Compound  Space group  System  Theory  Remark  Result
trigonal Cd2Hg2Se3Te  P3m1, no. 156  -  PET-MAD-S 1.6 (machine-learned potential)  -  elastic constant C44 9.09 GPa; VRH Poisson's ratio 0.372; polycrystalline longitudinal sound velocity 3.014 km s⁻¹; polycrystalline transverse sound velocity 1.363 km s⁻¹; Debye temperature derived from elastic moduli 145.9 K
tetragonal MgCd2HgS4  I-42m, no. 121  -  MACE-MPA-0 (machine-learned potential)  -  heat of formation -0.7 eV per atom
cubic Fe4Mn8In3Ga  Pm-3m, no. 221  -  MACE-MPA-0 (machine-learned potential)  without LO-TO splitting  highest-frequency Γ mode without LO–TO splitting 246 cm^-1
monoclinic C8H12  C2/c, no. 15  P = 4 GPa  HISS  -  average electron effective mass 0.99 m_0